First-principles data

r²SCAN+U gives Li2Ni5FeO8 (space group Cmmm) (remark: the magnetic order is undecided) a maximum local moment m_max of 3.85 μ_B, a saturation magnetisation μ_0M_s of 0.49 T, an abs(P(E_F)) of 100 % and an E(lowest non-FM order) − E(FM) of -55 meV per magnetic atom.

r²SCAN gives Li₂GeS₂ (space group No. 11) an E_form of -1.05 eV/atom.

r²SCAN+rVV10 predicts that Tl₂CuNbTe₄ (space group No. 5) has a frequency of the lowest-lying optic mode at the zone centre of 27 cm^-1 and a maximum phonon frequency ω_max at Γ (with NAC) of 270 cm^-1.

Experimentally, LiBF4 (P3121) has a density of 1.967 g/cm³. r²SCAN predicts that LiBF4 (space group Pnma) has a density ρ of 2.49 g/cm^3, a decomposition energy ΔE_d (compound minus competing phases) of -80 meV per atom and a crystal binding energy relative to isolated atoms of 5.06 eV/atom.